Cd5Sr6 (I4/mmm) / r2SCAN / density 4.69 g/cm³ / energy above competing phases 0 meV/atom / cohesive energy 1.78 eV/atom / states at Fermi level 0.72 per eV per atom
AsTl (P4/nmm) / r2SCAN+rVV10 / density 9.27 g/cm³ / energy above competing phases 279 meV/atom / cohesive energy 2.45 eV/atom / states at Fermi level 0.32 per eV per atom
TcIr7 (Fm-3m) / r2SCAN / density 21.14 g/cm³ / energy above competing phases 38 meV/atom / cohesive energy 7.09 eV/atom / states at Fermi level 0.91 per eV per atom
Ba2Mg3Si4 (Cmcm) / r2SCAN / density 3.51 g/cm³ / energy above competing phases 117 meV/atom / cohesive energy 3.40 eV/atom / states at Fermi level 0.17 per eV per atom
C24Nb30SZr6 (Cm), no spin / r2SCAN / density 7.39 g/cm³ / cohesive energy 7.40 eV/atom / states at Fermi level 0.377 per eV per atom
Sc20Si4NS16 (P-4), no spin / r2SCAN / density 3.41 g/cm³ / cohesive energy 5.51 eV/atom / states at Fermi level 0.34 per eV per atom
PReZr (Pnma) / r2SCAN / density 10.87 g/cm³ / cohesive energy 6.44 eV/atom / states at Fermi level 0.433 per eV per atom
Ca2Ni2Cu (Immm) / r2SCAN / density 4.78 g/cm³ / energy above competing phases 12 meV/atom / cohesive energy 3.57 eV/atom / states at Fermi level 0.45 per eV per atom
Fe3Si2V (P-3m1) / r2SCAN / density 7.07 g/cm³ / energy above competing phases 18 meV/atom / cohesive energy 4.99 eV/atom / states at Fermi level 0.25 per eV per atom
AlBi7O48V8Zn16 (P1) / r2SCAN / density 5.95 g/cm³ / energy above competing phases 25 meV/atom / cohesive energy 4.67 eV/atom
Ge2LaMn2 (I4/mmm) / r2SCAN / density 6.62 g/cm³ / energy above competing phases -130 meV/atom / states at Fermi level 0.42 per eV per atom
CuMo2O7 (P2/c) / r2SCAN / density 4.01 g/cm³ / energy above competing phases 54 meV/atom / cohesive energy 5.27 eV/atom